Compound; Space group; System; Theory; Remark; Result
silver cluster containing 5 atoms, supported on iridium(111); -; most stable three-dimensional or standing geometry; r2SCAN+rVV10; -; "minimum Ag–Ag distance within the cluster 2.76 Å; distance to the nearest surface Ir atom 2.75 Å; qB(cluster) 0.56 e; Hirshfeld-partitioned net spin moment on the supported cluster 0.0 Bohr magnetons; adhesion energy relative to the free cluster frozen in its supported geometry (positive = bound) 8.78 eV"
InGaZnO4 (amorphous, 6.9 surface OH per nm²); -; "surface Ga atom (bonded to 3 O, and to O of the adsorbate; 1.0 Å below the adsorbate-free surface's top heavy atom) beside adsorbed atomic O, areal coverage of 0.86 per square nanometer"; PBEsol ΔSCF on r2SCAN+rVV10 geometries; "its lab check passed, but had no case like this; one small patch, and a learned potential made the glass; the surface is metastable, as it has a lower form; a bond of the surface opens"; gallium 2p3/2 core-electron binding energy shift (ΔCEBE) from the same level in the substrate 0.42 eV
α-germanium; -; interstitial Au atom (Au_i), q = +1, no scattering by free electrons or holes; r2SCAN + T-matrix and Boltzmann transport; "this method missed its lab check on dopants that give free carriers; rough, as an atom is too loosely held to be harmonic"; "concentration of defects at which the phonon thermal conductivity at 300 K falls by 10% 2.8e+18 cm^-3; concentration of defects at which the phonon thermal conductivity at 300 K falls by 50% 6.1e+19 cm^-3"
I + Re system (two neutral atoms in free space); -; lowest electronic state found, classical scattering, repulsive part of the potential, vs. center-of-mass energy; scalar-relativistic r2SCAN; not checked against measurements; "σm at 100 eV 5.84 Å²; σm at 300 eV 3.78 Å²; σm at 1000 eV 2.16 Å²; σm at 3000 eV 1.21 Å²"
clean TiN(100); -; "reaction MoCl5 → MoCl4* + Cl* at a full inhibitor layer of trimethoxy(phenyl)silane (bound by SiPh(OMe)3 → SiC8H11O2* + CH3O*; 1.1 per nm²), less one molecule per cell,, in-plane cell area 1.78 nm²"; optB88-vdW//r2SCAN+rVV10; not checked against measurements; "TS energy relative to separated reactants -5.74 eV; activation barrier relative to the adsorbed state 0.74 eV; ETS(inhibited) − ETS(uninhibited), each at its best site -0.68 eV; ΔE_rxn (separated reactants → adsorbed products) -6.75 eV"
gas-phase dissociative ionization e⁻ + nPrNH2 → CH3CH2CHNH2⁺ + H + 2 e⁻; -; parent molecule: propylamine; r2SCAN-D4//ωB97X-D3(BJ); -; thermochemical threshold Eth(0 K) 9.30 eV
In2O3 with an amorphous structure; -; "O atom (bonded to 3 In; 3.04 Å from the defect) at an O vacancy holding one H (charge -1; as H on metal; the missing O was bonded to 3 In; nearest metals In at 1.8 Å, In at 1.9 Å, In at 2.2 Å, In at 3.5 Å and In at 3.5 Å)"; LAK on r2SCAN geometries; "such values missed their lab check; a learned potential made the glass; it may ionize in a larger cell; metals trap two of the electrons, and in HSE06 such forms are almost never as stable as charge +1"; electric quadrupole coupling constant C_Q of the O-17 nucleus 4.74 MHz
self-trapped holes (a peroxide at charge +2) in amorphous Ga-Zn oxide (Ga:Zn = 5:1); -; on atoms within a few Å of an O site at the top of the valence band, originally bonded to Ga at 1.88 Å, Ga at 1.91 Å, Zn at 1.92 Å; r²SCAN; "a learned potential made the glass; not checked against measurements, and a related check on crystals missed; a single hole may be bound too weakly; one site in one model; the holes would rather be in the valence band"; "(2+/1+) double donor level below the conduction band 2.28 eV; (1+/0) donor level below the conduction band 2.34 eV; (2+/1+) double donor level above the valence band -0.14 eV; (1+/0) donor level above the valence band -0.21 eV"
splitting of Al(CH3)3Br* into co-products Al(CH3)2Br* and CH3* on the (110) face of molybdenum; -; -; harmonic transition-state theory on optB88-vdW//rev-vdW-DF2; "the same calculation in rev-vdW-DF2 missed its lab check on barriers; an adsorbate has partly split; a pose with a barely broken bond is lower; the path may rise further; only an estimate, as no saddle converged; a reactant or product has no intact minimum; further bonds break past the saddle"; "200 °C forward rate constant, log10(k/s⁻¹) 10.1; 300 °C forward rate constant, log10(k/s⁻¹) 10.4; 400 °C forward rate constant, log10(k/s⁻¹) 10.6"
α-cristobalite SiO2(101) slab with 4.9 single Si–OH groups per square nanometer of surface; -; "reaction O-GaMe2* + H → O-GaMe(CH2)* + H2 (hydrogen abstraction by a radical; following O-H* + GaMe3 → O-GaMe2* + CH4; the grafted Ga is bonded to one O and one OH of the surface), A_cell = 1.63 nm²"; HSE06-D3(BJ)//r2SCAN+rVV10; not checked against measurements; "activation energy Ea measured from the adsorbed state 0.35 eV; ETS relative to the separated reactants 0.35 eV; reverse barrier (from an intermediate) 0.41 eV; overall Ea (max. rise from any state to a later state, incl. desorption) 0.35 eV"
one Ir atom on free-standing graphene with a divacancy whose 4 rim atoms each carry one H; -; -; r2SCAN+rVV10; "not checked against measurements; a trap on the path costs more to leave; leaving the opening costs more"; penetration barrier through the sheet from the landing site 1.28 eV
TiO2:Zr (rutile, 1 Zr_Ti in 8 f.u.); -; (110) film coherently strained to IrO2, space group P1; LDA; "not checked against measurements; for one orientation of the dopants"; calculated band gap Eg 2.0 eV
dissociation of adsorbed SiI2N(CH3)2 into SiIN(CH3)2* and I* on Si-terminated Mo3Si(110); -; -; r2SCAN+rVV10//rev-vdW-DF2; not checked against measurements; ΔrE for separately adsorbed species -0.16 eV
c-silicon; -; interstitial C atom (C_i), neutral charge state; r2SCAN + T-matrix; "not checked against measurements; rough, as its electronic state depends on the k-points; rough, as an atom is too loosely held to be harmonic"; ν_res for phonon scattering 2.8 THz
an extra Ca atom in hydrogenated amorphous carbon (a-C:H) with 36% H; -; Fermi level at mid-gap; HSE06 on r2SCAN geometries; "not checked against measurements; the glass is a bond-switching model; charge or spin leaves the guest in some cells"; thermodynamically stable charge state 1 e
Al substituting for Rh at the asymmetric 52.2° grain boundary (3 -4 0)/(2 -11 10) (Σ75) in CsCl-type RhAl; -; lowest arrangement found, 6.01 antisite atoms per nm²; r²SCAN; not checked against measurements; mean segregation energy E_seg per antisite atom referenced to a substitutional site in bulk RhAl (negative = favorable) -1.86 eV
interstitial hydrogen in amorphous gallium zinc oxide (Ga:Zn = 1:1); -; EF at the CBM, referenced to ½H2; HISS; "a learned potential made the glass; not checked against measurements"; "SD over samples of the formation energy at the ground-state site, q = +1 0.13 eV; standard deviation of the per-sample minimum formation energy over sites for q = -1 (non-hydride configurations excluded at q = -1) 0.35 eV"
ZB gallium(III) arsenide; -; Ti-for-Ga substitution (TiGa), +1 charge state, 1 × 10²⁰ defects per cm³, excluding phonon scattering by free carriers; PBEsol (partly with r2SCAN force constants) + T-matrix and Boltzmann transport; "the same calculation in r2SCAN missed its lab check on dopants that give free carriers; the defect's scattering is probably a little low; from a small supercell, whose images affect the defect strongly"; "κL reduction at 300 K 39 %; defect-induced thermal resistivity at 300 K 18 m K/kW"
gaseous InF3(CO); -; name: carbonyltrifluoroindium; ωB97M-V//ωB97X-D3(BJ); -; "F 2p weight in the hole orbital created by vertical ionization 96 %; root-mean-square (RMS) radius of the orbital from which the electron is removed in vertical ionization 2.0 Å"
SiH2 on the Si-terminated (111) surface of NiSi2; -; -; rev-vdW-DF2; -; "adsorbate net charge from Bader charge analysis 0.16 e; ΔWF on adsorption, 1.15 nm² per adsorbate -0.06 eV; highest-frequency harmonic mode of the adsorbate 2151 cm^-1"
reaction Ru(EtCp)* + O* → Ru(cyclo[C(CHCH3)CHCHCHCH])* + OH* on Ru(10-11); -; -; rev-vdW-DF2; this method puts whole depositions too far uphill; ΔrE for separately adsorbed species 0.12 eV
unsupported (001) nanosheet comprising 6 cationic layers of t-HfO2 (P42/nmc); -; Miller indices refer to a 3.6 × 3.6 × 5.2 Å cell, 1×2 supercell, clean surfaces; HSE06 on r2SCAN+rVV10 geometries; "not checked against measurements; it may have no barrier to the lower form; only metastable; the k-mesh can miss a band edge"; "mean ionization potential (IP) of the top and bottom surfaces 8.42 eV; electron affinity averaged over both surfaces 3.06 eV; calculated band gap Eg (counting any surface states) 5.4 eV"
amorphous InGaZnO_x (In/Ga/Zn molar ratio 2/1/1); -; "O atom (bonded to 2 In, 1 Ga and 1 Zn; 3.36 Å from the defect) at an O vacancy (charge 0; the missing O was bonded to 1 In, 1 Ga and 1 Zn; nearest metals Ga at 1.4 Å, In at 1.8 Å, Zn at 2.0 Å, In at 3.6 Å and In at 3.8 Å)"; HSE06 on r2SCAN geometries; "such values missed their lab check; a learned potential made the glass"; electric quadrupole coupling constant C_Q of the O-17 nucleus 1.26 MHz
PtHg2; P4/mmm; r2SCAN structure; r²SCAN; the lattice has imaginary phonons at 295 K in one or more functionals; "resistivity–mean free path product for transport along a, constant-λ approximation 12.0 ×10⁻¹⁶ Ω m²; ρ₀λ product along c (constant mean free path approximation) 17.9 ×10⁻¹⁶ Ω m²; resistivity-mean free path product ρλ in the constant-λ approximation (from the orientationally averaged conductivity) 13.5 ×10⁻¹⁶ Ω m²"